Calculated properties

Task: estimate the DFT (PBEsol) result for trigonal Tl2TaTi3C2 (P3m1) (remark: without LO-TO splitting).
Answer: highest Γ-point phonon frequency 662 1/cm